First-principles data

r2SCAN on HSE06 geometries gives Co on Al's site in α-Al2O3 [R-3c] (charge +1, spin 1/2, about C3 symmetry, nucleus: Al with 6 O at 1.84 to 1.98 Å, 2.8 Å from the atom with the most spin, mean of 3 alike) (remark: the sign means little, as η is near 1) an aluminum-27 nuclear quadrupole coupling eQV_zz/h of -1.76 MHz.
DD-PBE0 on HSE06 geometries gives the zinc–gallium complex (Zn_Al–Ga_Al) in AlN (aluminum nitride) (charge 0, spin 1/2, about Cs symmetry, nucleus: Al with 4 N at 1.87 to 1.90 Å, 1.9 Å from the atom with the most spin, mean of 2 alike) an aluminum-27 nuclear quadrupole coupling eQV_zz/h of 4.84 MHz and a Voronoi atomic spin population ρ of -0.002 electrons.